DFT results

According to r2SCAN+rVV10 with HSE06 band edges, cubic NaF(100) grown on cubic CsPbF3(100) has a VBO (NaF − CsPbF3) of -4.13 eV and a CBO (NaF − CsPbF3) of 1.95 eV.
According to r2SCAN+rVV10 with HSE06 band edges, R-3m CdCl2(0001) on F-43m GaN(111)A has a VBO (CdCl2 − GaN) of -1.94 eV and a CBO (CdCl2 − GaN) of -0.0814 eV.
According to r2SCAN+rVV10, a rock-salt MgO(100)/InSe(0001) [P6_3/mmc] stack has a work of separation W_sep of 0.295 J/m^2, a shortest film–substrate distance of 3.21 angstrom and an interfacial dipole shift of 0.0185 eV.
At the DFT-HSE06 level, tetragonal indium antimonate (I4_1md) shows a HSE06 Fermi surface complexity factor for electrons of 1, a HSE06 conduction-band effective mass in the light-mass direction of 0.23 mₑ, a HSE06 electron effective mass along the heaviest direction of 0.27 mₑ, an assured electron complexity factor (HSE06) of 1, an assured DOS mass m_d* for electrons from HSE06 of 0.25 mₑ and a smallest HSE06 direct gap between the first and second conduction bands near the band edge (up to 5 eV) of 4.33 eV.
At the r2SCAN+rVV10 with HSE06 band edges level, Nb(110) in contact with Zr-terminated CaZrO3(010) shows an n-type Schottky barrier height of 1.56 eV.
At the r2SCAN+rVV10 level, a WC-type ZrTe(10-10)/cubic NaBr(100) stack shows a shortest film–substrate distance of 3.66 angstrom and an interfacial dipole shift of -0.0203 eV.
At the r2SCAN+rVV10 with HSE06 band edges level, V(110) in contact with Hf-terminated SrHfO3(010) shows an n-type Schottky barrier height of 1.58 eV.
According to r2SCAN+rVV10 with HSE06 band edges, P4/nmm LaOCl(001) on Fd-3m Si(110), fit 2 has a VBO (LaOCl − Si) of -3.63 eV and a CBO (LaOCl − Si) of 0.855 eV.
According to HSE06 + spin-orbit coupling, the junction between Si and Ge0.8125Si0.1875, pseudomorphic on Si0.75Ge0.25(110) has a CBO (Ge0.8125Si0.1875 − Si) of 0.302 eV, a VBO (Si − Ge0.8125Si0.1875) of -0.753 eV, a calculated band gap of Si of 1.05 eV and a calculated band gap of Ge0.8125Si0.1875 of 0.601 eV.
At the r2SCAN+rVV10 level, a hexagonal GaS(0001)/trigonal La2O2S(0001) stack shows a work of separation W_sep of 0.301 J/m^2, a shortest film–substrate distance of 3.15 angstrom and an interfacial dipole shift of -0.0174 eV.
According to HSE06 + spin-orbit coupling, the junction between InP and ZnTe, pseudomorphic on InAs0.3125P0.6875(110) has a VBO (InP − ZnTe) of -0.439 eV, a calculated band gap of InP of 1.23 eV and a calculated band gap of ZnTe of 2.01 eV.
According to r2SCAN+rVV10 with HSE06 band edges, a CrB-type NiB(010)/cubic In2O3(110) Schottky contact (remark: this method failed a lab check: a barrier's change between two metals on one substrate) has an n-type Schottky barrier height of 0.168 eV and a p-type Schottky barrier height of 2.44 eV.
According to r2SCAN+rVV10, Fmmm Cs2P3(111) on F-43m AlSb(110) has a work of separation W_sep of 0.385 J/m^2, a shortest film–substrate distance of 2.47 angstrom and an interfacial dipole shift of -2.67 eV.
According to r2SCAN+rVV10, a bcc K(110)/hexagonal AlN(11-20) stack has a shortest film–substrate distance of 2.80 angstrom and an interfacial dipole shift of -0.566 eV.
According to r2SCAN+rVV10 with HSE06 band edges, cubic CaF2(111) grown on trigonal BaMg2As2(0001) has a VBO (CaF2 − BaMg2As2) of -5.86 eV and a CBO (CaF2 − BaMg2As2) of 2.06 eV.
At the r2SCAN+rVV10 with HSE06 band edges level, monoclinic Ag2SiS3(001) grown on cubic AlP(110) shows a VBO (Ag2SiS3 − AlP) of -0.0189 eV and a CBO (Ag2SiS3 − AlP) of 0.223 eV.